Calculated properties

Formula	Space group	System	Theory	Remark	Result
2H-aluminum nitride	-	Ca-Sc pair (CaAl–ScAl), charge 0, spin 1/2, about C1 symmetry, nucleus: N with 4 Al at 1.85 to 1.90 Å, 2.78 Å from the atom with the most spin	r2SCAN on HSE06 geometries	-	¹⁴N quadrupole coupling constant e²qQ/h -0.14 MHz; N↑ − N↓ in the atom's Voronoi cell 0.071 electrons
boron nitride	F-43m, cubic	Mn dopant on a B site (MnB), charge +1, spin 1/2, about D2d symmetry, nucleus: N with 3 B at 1.55 to 1.57 Å and 1 Mn at 1.75 Å, 1.75 Å from the atom with the most spin, mean of 4 alike	HSE	the sign means little, as η is near 1	¹⁴N quadrupole coupling constant e²qQ/h -0.21 MHz; asymmetry parameter η 0.97